orthorhombic Ni₂SrP₄ [Fddd] was studied in r²SCAN, where its bulk modulus K equals 110 GPa.
antiperovskite La3AlN [Pm-3m] was studied in r²SCAN, where its bulk modulus K equals 69 GPa.
monoclinic MnCuCs₂Cl₆ [C2/m] was studied in r²SCAN, where its bulk modulus K equals 16 GPa.
hexagonal InYO₃ [P6₃/mmc] was studied in r²SCAN+rVV10, where its bulk modulus K equals 163 GPa.
Within r²SCAN, Sc4Pd7Ge6 [Im-3m] is found to have a bulk modulus K of 134 GPa.
tetragonal CdAu₂La₂ [P4/mbm] was studied in r²SCAN, where its bulk modulus K equals 70 GPa.
Within r²SCAN, rhombohedral CsBrF₆ [R3̄] is found to have a bulk modulus K of 14 GPa.
Within r²SCAN, monoclinic Pr₂SrSi₂S₈ [Cc] is found to have a bulk modulus K of 44 GPa.
V3Zn [Cmmm] was studied in GGA-PBEsol, where its bulk modulus K equals 174 GPa.
Within r²SCAN, tetragonal Al₅Mn₃ [I4/mmm] is found to have a bulk modulus K of 98 GPa.
Within r²SCAN+rVV10, LiZnP [F-43m] is found to have a bulk modulus K of 72 GPa.
Within r²SCAN, orthorhombic Rh₅CaP₃ [Cmcm] is found to have a bulk modulus K of 180 GPa.
CsSbO3 [R-3] was studied in r²SCAN+rVV10, where its bulk modulus K equals 48 GPa.
hexagonal NbS [P6̄m2] was studied in r²SCAN, where its bulk modulus K equals 189 GPa.
Within r²SCAN, monoclinic Ti₈O₁₃ [C2/m] is found to have a bulk modulus K of 188 GPa.
monoclinic GaIn₄Co₂Zr₄ [P2/m] was studied in r²SCAN, where its bulk modulus K equals 104 GPa.
orthorhombic Cu₂TeS [Pca2₁] was studied in r²SCAN, where its bulk modulus K equals 76 GPa.
La3YO6 [R-3] was studied in r²SCAN, where its bulk modulus K equals 125 GPa.
hexagonal CuTi₅Sb₃ [P6₃/mcm] was studied in r²SCAN, where its bulk modulus K equals 129 GPa.
cubic Zn₃MgS₄ [P4̄3m] was studied in r²SCAN+rVV10, where its bulk modulus K equals 75 GPa.
Within r²SCAN, monoclinic PaCs₂F₇ [C2/c] is found to have a bulk modulus K of 35 GPa.
triclinic Gd₂NiS₂O₁₄Te₂ [P1̄] was studied in r²SCAN+U, where its bulk modulus K equals 50 GPa.
Within r²SCAN, orthorhombic Al₆Fe [Cmcm] is found to have a bulk modulus K of 119 GPa.
Within r²SCAN+rVV10, triclinic In₂GeBi₂ [P1̄] is found to have a bulk modulus K of 43 GPa.